## MgHf4InN2 (space group P-6m2)
rVV10 results
density of states N(E) averaged over approximately EF ± 0.2 eV: 0.420 states/eV per atom

## Al3Ca (space group Fm-3m), cell parameters taken from CaMg3
DFT (LDA) results
remark: doubtful
density of states N(E) averaged over approximately EF ± 0.2 eV: 0.667 states/eV per atom
⟨vF⟩: 7.725 10⁵ m/s

## GaIrRuV (space group F-43m)
v2-sregTM results
density of states N(E) averaged over approximately EF ± 0.2 eV: 0.737 states/eV per atom
⟨vF⟩: 1.656 10⁵ m/s
DOS spin polarization near EF: 94.25 %
highest spin moment of any atom: 0.956 μB

## Ir5Ru3 (space group P4/mmm)
DFT (LDA) results
remark: doubtful
density of states N(E) averaged over approximately EF ± 0.2 eV: 0.903 states/eV per atom